Crystal	Symmetry	Method	K$_{0}$ [GPa]	measured
Zn2NiF6	C2/m	r2SCAN+U	84	-
AgTaF6	P-31c	r2SCAN	10	-
TiCuSiAs	P4/nmm	r2SCAN	131	-
Ti$_{6}$In$_{2}$O	C2/m	r2SCAN	118	-
MgMnAu$_{2}$	Fm$\bar{3}$m	r2SCAN	106	-
Li	Fm-3m	r2SCAN	13	Li (Im-3m): bulk modulus = 11.6 GPa (isothermal)
Mg$_{4}$PtAg$_{3}$	P4/mmm	r2SCAN	83	-
InSnAsSe	P3m1	r2SCAN+rVV10	30	-
Pt$_{2}$RhSb	P4/mmm	r2SCAN	216	-
Pd5Pt4Si4	I4/m	r2SCAN	196	-
HfV$_{2}$Se$_{6}$	C2/m	r2SCAN+rVV10	36	-
NbMoNi6	Pmm2	r2SCAN	243	-